DFT results

DFT-HSE06 gives Pr3CBr5 in P-1 (remark: 4f levels left out) a computed minimum vertical gap between the valence and conduction bands of 0.93 eV.
DFT-r2SCAN predicts that Zn5MgBa2 in P1 (remark: metallic, and in good metals electrons carry most of the heat) has a bulk/shear modulus ratio of 2.50, a compressional wave velocity of 3.13 km s⁻¹, a shear-wave speed c_s of 1.60 km s⁻¹, an average sound speed v_avg of 1.79 km s⁻¹, a Debye temperature of 182 K and a minimum lattice thermal conductivity of 0.41 W m-1 K-1.
DFT-r2SCAN gives TiIrO4 in Cmmm a G of 105 GPa, a modulus of elasticity of 279 GPa, a Poisson ratio of 0.32, a ρ of 7.94 g cm⁻³, a hydrostatic bulk modulus of 260 GPa and a universal elastic anisotropy index of 2.7.
DFT-r2SCAN gives the 121Sb Mössbauer spectrum of AmSb3O9 in Cmcm a ⟨δ⟩ relative to InSb of 8.37 mm/s.
DFT-r2SCAN gives Sr2RhAl2 in R-3m a (ρλ)_max (worst transport axis) of 198 ×10⁻¹⁶ Ω m².
r2SCAN+rVV10 predicts that C2H6Ag2N12 in C2/c has a valence band DOS mass of 1.9 m0, an effective density of states for holes at room temperature of 6.5e+19 cm^-3 and an energy spacing of the two uppermost valence bands of 0.09 eV.
r2SCAN+rVV10 predicts that AlN3H9Cl3 in P-1 has a conduction-band effective mass of 0.42 m0.
DFT-r2SCAN gives SnAu5Ba6 in Immm a closest Ba–Au contact distance of 3.44 Å and a closest Ba–Sn contact distance of 3.54 Å.
DFT-r2SCAN predicts that BiRaAtO6 in P312 has a principal component of the electric field gradient at the radium site of -12.2 ×10²¹ V/m², a η_Q(Ra) of 0.00, a principal component of the electric field gradient at the bismuth site of 10.2 ×10²¹ V/m², a η_Q(Bi) of 0.00, a magnitude of C_Q(Bi) of 105 MHz and a highest NQR transition frequency for Bi of 17.4 MHz.
DFT-r2SCAN predicts that Zn2Rh5V in I4/mmm has a DOS at the Fermi level of 0.54 per eV per atom.
r2SCAN+U+rVV10 gives Mn2K3Br2Cl5 in I4/mmm a mean Bader basin volume V_Bader of K of 22.2 Å3, a mean Bader basin volume V_Bader of Mn of 11.0 Å3, a mean Bader basin volume V_Bader of Br of 45.0 Å3 and a mean Bader basin volume V_Bader of Cl of 29.4 Å3.
DFT-r2SCAN gives ZnEuSi in P6_3/mmc a compression modulus of 60 GPa.
DFT-r2SCAN gives PaCr2RbO8 in C2/m a m_h* (∥ b) of 1.4 m0, a hole effective mass perpendicular to the bc plane of 2.2 m0 and a m*_h,∥c of 32 m0.
DFT-r2SCAN gives Zn4Au3PtSr2 in P-4m2 a Drude plasma frequency of 5.14 eV, an rms band velocity at the Fermi level of 7.16 ×10⁵ m/s, a ρ·λ of 14.1 ×10⁻¹⁶ Ω m², a minimum plasma frequency of 3.62 eV, an ω_p,max of 5.74 eV and a resistivity–mean free path product along the best axis of 11.2 ×10⁻¹⁶ Ω m².
r2SCAN+U gives Tl3Mg2CoF9 in P-3m1 a closest Mg–F contact distance of 2.03 Å, a closest Co–F contact distance of 2.08 Å and a closest Tl–F contact distance of 2.88 Å.
r2SCAN+U gives FeMoF5 in C2/c a ⟨μ_spin(Fe)⟩ including induced moments of 4 μB and a ⟨μ_spin(Mo)⟩ including induced moments of 3 μB.
DFT-HSE06 predicts that AlInAgSe4 in I-4 has a computed electronic band gap of 0.0 eV.
r2SCAN+rVV10 shifted to the HSE06 gap gives Tl2H2Se in C2/m a refractive index at 589 nm nearly normal to the ab plane of 2.66, a n_b(589 nm) of 3.05 and a refractive index for 589 nm light polarised at an angle of 7° to the a-axis of 3.08.
DFT-r2SCAN gives Sr11Zn4In9 in Cmmm a Drude plasma frequency of 3.32 eV, an rms band velocity at the Fermi level of 5.25 ×10⁵ m/s, a ρ·λ of 25.2 ×10⁻¹⁶ Ω m², a minimum plasma frequency of 1.93 eV, an ω_p,max of 4.90 eV and a resistivity–mean free path product along the best axis of 12.5 ×10⁻¹⁶ Ω m².
DFT-r2SCAN predicts that Ca4Rh in Pm-3m has a cell volume per atom of 35 Å³ per atom.
DFT-r2SCAN predicts that La8N5 in C2/m has a magnetic moment of 0.0 Bohr magnetons per atom.
DFT-HSE06 predicts that EuMg3SiN4 in I41/a has a computed minimum vertical gap between the valence and conduction bands of 2.19 eV.
DFT-r2SCAN predicts that SrYB12 in P4/mmm has a Re(ε) at 633 nm of 4.2 and an ε_2 at 633 nm of 1.1.
r2SCAN+rVV10 gives ZrI2 in P-1 a n(Zr 4d) per atom summed over filled states of 3.0, a centroid of the occupied Zr 4d PDOS (E_VBM = 0) of -1.71 eV, a n(I 5p) per atom summed over filled states of 5.2 and a centroid of the occupied I 5p PDOS (E_VBM = 0) of -3.12 eV.
r2SCAN+rVV10 predicts that SnLa2Se in I4_1/amd has a n(Sn 5p) per atom summed over filled states of 2.9, a centroid of the occupied Sn 5p PDOS (E_F = 0) of -1.08 eV, a n(Se 4p) per atom summed over filled states of 4.6 and a centroid of the occupied Se 4p PDOS (E_F = 0) of -3.59 eV.
DFT-r2SCAN predicts that BiGa5 in Cmmm has a mean Bader basin volume V_Bader of Ga of 19.5 Å3 and a mean Bader basin volume V_Bader of Bi of 28.7 Å3.
DFT-r2SCAN gives LaPdAl3 in Pnma a mean Bader basin volume V_Bader of La of 23.7 Å3, a mean Bader basin volume V_Bader of Pd of 31.9 Å3 and a mean Bader basin volume V_Bader of Al of 15.1 Å3.
r2SCAN+rVV10 gives HfLiCsSe3 in Cmcm a computed E_g^dir (with SOC) of 1.40 eV.
DFT-r2SCAN gives In5CuLa6 in Cmmm a computed electronic band gap of 0.0 eV.
DFT-r2SCAN gives Au6Ag5 in C2/m a bare intraband plasma frequency ħω_p of 6.80 eV, a lowest of the three principal unscreened plasma energies of 6.07 eV, a LSPR quality factor −ε′/ε″ (λ = 633 nm) of 3.0, a fraction of incident sunlight absorbed by an opaque specimen of 21 %, a luminous transmittance of a 10 nm thick film of 52 % and a spectral width of the hyperbolic regime of 0.00 eV.
r2SCAN+U gives Cr3Co3Te2O16 in Cm a ⟨q_Bader⟩(Co) of 1.55 e, a ⟨q_Bader⟩(Cr) of 1.99 e, a ⟨q_Bader⟩(Te) of 3.38 e and a ⟨q_Bader⟩(O) of -1.09 e.
DFT-r2SCAN gives Ba5Ga2As in I4/mcm an elastic constant C11 of 43.3 GPa, an elastic constant C12 of 16.9 GPa, an elastic constant C13 of 17.4 GPa, an elastic constant C33 of 31.3 GPa, an elastic constant C44 of 13.9 GPa and an elastic constant C66 of 17.6 GPa.